With HSE06-D3(BJ)//r²SCAN+rVV10, we obtain for the etch step (*N)ZrF3 + H2O(g) → *NH + ZrF3(OH)(g) (H2O breaking the last Zr-N back bond; once the site has reacted with 2 HF; Zr in place of the reacting Si atom; the site also has a dative bond to *NH2) on β-Si3N4(0001) with a mixed termination of 6.0 NH2 nm⁻² and 6.0 NH nm⁻² (cell area 1.50 nm²) a theoretical initial thin-slab band gap including surface states of 4.68 eV, an E_HOMO − E_vac of the slab before reaction of -5.69 eV, a vacuum-aligned LUMO level of the starting slab of -1.01 eV, a theoretical gap between the highest occupied and lowest unoccupied levels of the thin slab, surface states included, after the step and loss of any gaseous product of 4.17 eV, a highest occupied eigenvalue of the reacted slab, referenced to the vacuum level, with no gas-phase products present of -4.89 eV and an E_LUMO − E_vac of the slab (after the step, any gaseous product desorbed) of -0.73 eV.
Calculations on vacancy-compensated Ba-doped Pca2₁ HfO2, Ba on 3.12% of cation sites and vacancies on 1.56% of O sites ((111) film under 0% biaxial strain, one quasirandom Hf31BaO63 supercell, lowest of the unconstrained polarization-reversal paths found, 32 f.u. reversed) with HSE06 on r²SCAN+rVV10 geometries yield a theoretical band gap (at the transition state) of 5.67 eV.
With HSE06 on r²SCAN geometries, we obtain for an O atom (neighbours Zn at 1.99 Å (which has 4 O), In at 2.03 Å (4 O), In at 2.33 Å (4 O), In at 2.38 Å (6 O); 3.02 Å from the defect) at an O vacancy (charge +1; the missing O was bonded to 3 In; nearest metals In at 2.1 Å, In at 2.3 Å, In at 3.0 Å, Zn at 3.4 Å and Zn at 3.4 Å) in amorphous phase of In-Ga-Zn-O with 3:1:2 cation stoichiometry (remark: a learned potential made the glass; it may ionize in a larger cell; this form is never the stable one in HSE06) an atomic s spin population ρs in the PAW sphere of 0.011 electrons and a np↑ − np↓ within the atomic PAW sphere of 0.089 electrons.
With r²SCAN+rVV10, we obtain for a free-standing (100) slab of antipolar orthorhombic (Pbca) Hf0.5Zr0.5O2 with 6 cation layers (indices for lattice parameters 10.0, 5.2 and 5.1 Å, cation planes alternately Hf and Zr, ε_biaxial = -1.5%, pristine surfaces) (remark: not checked against measurements; the k-mesh can miss a band edge) an electron affinity (EA) from the bulk conduction band minimum, higher-vacuum-level face of 3.51 eV and an electron affinity from the bulk CBM at the surface with the lower vacuum level of 3.19 eV.
Calculations on a freestanding 0.61 nm (100) film of cubic Al3Sc (scandium trialuminide) (Pm-3m) (3 atomic layers, Al-terminated on both sides, T = 300 K, transport along [010]) with PBEsol on rescaled r²SCAN geometries (remark: not checked against measurements) yield a ballistic electrical conductance per unit transverse length of 5.67 G₀/nm, an area-normalized ballistic conductance of 0.719 ×10¹⁵ S/m², a ballistic conductance per unit area normalised by its bulk value of 1.23 and a conductivity relative to bulk at the same constant relaxation time of 0.854.
Calculations on an O atom (bonded to 2 Ga and 1 Zn; 1.88 Å from the defect) at interstitial H (charge -1; as a hydroxyl; nearest metals Zn at 2.7 Å, Ga at 2.7 Å, Zn at 2.7 Å, In at 2.8 Å and In at 3.0 Å) in amorphous phase of In-Ga-Zn-O with 4:2:3 cation stoichiometry with LAK on r²SCAN geometries (remark: such values missed their lab check; a learned potential made the glass; metals trap two of the electrons, and in HSE06 such forms are almost never as stable as charge +1; includes a lasting rearrangement of the glass) yield a ¹⁷O C_Q of 3.99 MHz.
With HSE06, we obtain for near-interface trivalent silicon (two Si back bonds, one O back bond), Al2O3 on Si(001) (0.6 Å into the Si from interface 1, the upper (001) face of Si against Al2O3, total charge 0, reaction: Si-H + HF → Si-F + H2) (remark: one path at one site in one model; not checked against measurements) an energy of the initial state with respect to a lone neutral passivated site and a free HF molecule of -0.36 eV, an energy of the transition state with respect to a lone neutral passivated site and a free HF molecule of 1.34 eV, a product-state energy referenced to the isolated neutral passivated defect and gaseous HF of -0.10 eV and a reaction energy referenced to isolated reactants, with the products fully separated of -0.92 eV.
Calculations on aqueous silicon–silicon bond oxidation in the SiH(SiH3)F–SiH3 cluster model of Si with peracetic acid as the oxidizer (extra explicit H2O: 3, etchant: 1 mol/L, reaction type: multistep oxidation) with PBE0-D3(BJ)/SMD//B3LYP-D4 (remark: this method missed its lab check) yield a reactant-complex free energy at 25 °C, referenced to the free reactants of 23.5 kJ mol⁻¹, a ΔG‡(TS1) relative to separated reactants (Si–O formation + 2 H transfers, 25 °C) of 38.2 kJ mol⁻¹, a Gibbs free energy of the intermediate (adduct) relative to the separated reactants at 25 °C of 38.1 kJ mol⁻¹, a Gibbs free energy of TS2 (Si–O bond formation, Si–Si and O–O bond cleavage, 2 H transfers) relative to the separated reactants at 25 °C of 63.4 kJ mol⁻¹ and a free energy of the product complex with respect to the isolated reactants at 25 °C of -481.8 kJ mol⁻¹.
With r²SCAN+rVV10//rev-vdW-DF2, we obtain for CH2CHCHCH* on Mo(110) (remark: the same calculation in rev-vdW-DF2 missed its lab check) a formation energy with CH4(g) and H2(g) as reference states of 2.41 eV.
Calculations on gaseous GeMe3(OCH2CF3) (name: trimethyl(2,2,2-trifluoroethoxy)germane) with B2GP-PLYP-D3(BJ)//ωB97X-D3(BJ) (remark: not checked against measurements; the ion is at best metastable; a dipole-bound anion wouldn't show in this basis) yield an adiabatic electron affinity of -0.78 eV.
Calculations on H in place of one Si atom 4.5 Å below the Si-terminated CoSi2(111) surface (H sits at the side of the vacancy, whose formation is included) with rev-vdW-DF2 (remark: this method missed its lab check on pure metals; the thin clean slab is slightly more stable with its upper planes slid) yield a substitution energy (H taken from gaseous ½ H2, Si returned to solid Si) of 2.09 eV and a segregation energy E_seg with respect to the same type of site at a depth of 6.1 Å (negative if this site is favoured) of -0.05 eV.
Calculations on the initial uptake of TiCl4 with no inhibitor on TiN(111), with a full layer of O in the places of the next N, and H on one O in three versus amorphous TiO2 with 4.1 OH per nm² (precursor at 10 Pa) with transition-state theory on r²SCAN+rVV10 (no better than guessing on published processes) (remark: this method missed its lab check on sticking probabilities; first steps on ideal surfaces, not a film's selectivity; one patch of a glass that a learned potential made; this approach missed its lab check on selectivity; uptake on TiO2 may be too high) yield a log₁₀ of the uptake-rate ratio of oxidized TiN to TiO2 at 150 °C of -0.2, a log₁₀ of the uptake-rate ratio of oxidized TiN to TiO2 at 250 °C of -0.7 and a log₁₀ of the uptake-rate ratio of oxidized TiN to TiO2 at 350 °C of -1.1.